Calculated properties

unsupported r-HfO2(111) film (R3, 5 cation layers), orientation indexed to a 5.1 × 5.1 × 5.1 Å cell, 1 HF taken up at each surface in every 44 Å² lateral cell, face naming from the as-cut polarization | r²SCAN+rVV10 (remark: not checked against measurements; the film left that phase as it relaxed, and what it became depends on the search) | mean bond length of OH bound to 2 cations (at the polarization's negative face) 2.22 Å | mean Bader charge of OH bound to 2 cations (at the polarization's negative face) -0.69 e